DFT results

Ba2 S4 Ti1 [Pnma], vacancy on the S sublattice (V(S)), 8d site (0.17, 0.51, 0.65) by r2SCAN+rVV10 with HSE06 band edges (remark: further charges may be stable; From another starting structure this defect rearranged the whole cell, so a lower form exists, its energies are upper limits, and its levels may be wrong) => FWHM at 300 K of the luminescence from electron capture by a centre of charge +2 0.41 eV